DFT results

Q: What does RPBE give for diffusion of magnesium along the Σ3 (111)[1-10] symmetrical tilt grain boundary in face-centered cubic copper (remark: the same calculation in r2SCAN missed its lab check)?
A: The energy of the substitutional Mg above the most stable state of Mg there is 0.00 eV and the energy of the pair of substitutional Mg and a vacancy on Cu sites above the most stable state of Mg there is 0.87 eV.

Task: estimate the r2SCAN result for lateral Mg transport along the coincidence interface of the (111) face of Rh with the Si-terminated (111) face of 3C-SiC (4:3 heterointerface supercell, azimuthal angle 30°, misfit strain of 0.7% and 0.7% accommodated in SiC) (remark: this method missed its lab check; an idealized interface).
Answer: energy of the substitutional Mg above the most stable state of Mg there 0.00 eV and energy of the pair of substitutional Mg and a vacancy on Rh sites above the most stable state of Mg there 1.37 eV